## Ge(111) with a single hydrogen atom chemisorbed on each first-layer germanium atom, etch step (*Ge)GeH2(OH) → *GeH + GeH(OH)(g) (GeH(OH) leaving), 1.25 nm² cell
RPBE//r2SCAN+rVV10 results
remark: r2SCAN+rVV10 missed its lab check on desorption
reaction energy for infinitely separated products: 0.95 eV

## Sc substituting for one Co atom at a depth of 0.9 Å in Co/Si-terminated CoSi(100), Sc relaxes off the site
BEEF-vdW on rescaled rev-vdW-DF2 geometries results
remark: the same calculation in rev-vdW-DF2 missed its lab check on pure metals
segregation energy relative to the equivalent site 4.3 Å below the surface (negative if this site is favored): -2.24 eV